Computed values

Compound  Space group  Method  Shortest distance from Mo to its first shell of neighbours [Å]  Longest distance from Mo to its first shell of neighbours [Å]
monoclinic Ti2Mo2C3  C2/m  r2SCAN meta-GGA  2.092  2.163
beta-ZrMo2O8  -  r2SCAN meta-GGA  1.681  2.051
beta′-MoO3  P2_1/c  r2SCAN meta-GGA  1.720  2.283